Calculated properties

[DFT-r2SCAN] inverse spinel Mg2SnO4 (Imma): CBM effective mass = 0.34 m₀
[DFT-r2SCAN] copper gallium oxide (Pna2₁): CBM effective mass = 0.76 m₀
[DFT-r2SCAN] BaSrHfGeO₆ (F4̄3m): CBM effective mass = 0.46 m₀
[DFT-r2SCAN] KAgO₂ (Cmcm): CBM effective mass = 1.40 m₀
[DFT-r2SCAN] lead bromide (P3̄m1): CBM effective mass = 0.45 m₀
[DFT-r2SCAN] LiZn₂InS₄ (I4̄2m): CBM effective mass = 0.26 m₀
[DFT-r2SCAN] AuCrSeS (R3m): CBM effective mass = 0.68 m₀
[DFT-r2SCAN] TlCuO (P2₁/m): CBM effective mass = 0.20 m₀
[DFT-r2SCAN] Ag₃CuS₂ (Pmmn): CBM effective mass = 0.51 m₀
[DFT-r2SCAN] thallium(III) arsenate (I4̄): CBM effective mass = 0.53 m₀
[r2SCAN+rVV10] Tl₂FeGaSe₄ (I4̄2m): CBM effective mass = 0.88 m₀
[DFT-r2SCAN] LiBiOBr2 (P4/nmm): CBM effective mass = 0.39 m₀
[r2SCAN+rVV10] Mg₃Ga₄S₉ (P3̄m1): CBM effective mass = 0.25 m₀
[DFT-r2SCAN] thallium antimony sulfide (Cm): CBM effective mass = 0.22 m₀
[r2SCAN+rVV10] ZnIn2S4 (P21/m): CBM effective mass = 0.20 m₀
[DFT-r2SCAN] CdGeSiO5 (P21): CBM effective mass = 0.48 m₀
[r2SCAN+rVV10] CsSnICl2 (P4/mbm): CBM effective mass = 0.13 m₀
[DFT-r2SCAN] Zn2AsN3 (Cmc21): CBM effective mass = 0.21 m₀
[r2SCAN+rVV10] cubic thallium iodide: CBM effective mass = 0.35 m₀
[r2SCAN+rVV10] InGa₂Se₃ (Cm): CBM effective mass = 0.14 m₀
[DFT-r2SCAN] thallium(I) oxide (R3̄m): CBM effective mass = 0.17 m₀
[DFT-r2SCAN] MgZnTiO4 (Imma): CBM effective mass = 1.10 m₀
[DFT-r2SCAN] GeSiBr (P-3m1): CBM effective mass = 0.25 m₀
[DFT-r2SCAN] K₂Tl₂V₂O₇ (P3̄m1): CBM effective mass = 1.63 m₀
[r2SCAN+D4] Cu2WSe4 (I-42m): CBM effective mass = 1.83 m₀
[DFT-r2SCAN] lithium hexahydridoplatinate(IV) (Fm3̄m): CBM effective mass = 0.39 m₀
[DFT-r2SCAN] BaNb₂O₄ (Pbcm): CBM effective mass = 1.50 m₀
[r2SCAN+D4] silver iodide (P6₃/mmc): CBM effective mass = 0.16 m₀ [observed: AgI (phase not stated): electron mass = 0.53 m_e (weighted average over directions)]
[DFT-r2SCAN] SnIBr (Pnma): CBM effective mass = 0.49 m₀
[DFT-r2SCAN] Sr3(BO3)2 (R-3c): CBM effective mass = 0.48 m₀
[DFT-r2SCAN] NaTl₂ScCl₆ (Fm3̄m): CBM effective mass = 3.82 m₀
[DFT-r2SCAN] Rb2Sb4O7 (P-1): CBM effective mass = 0.93 m₀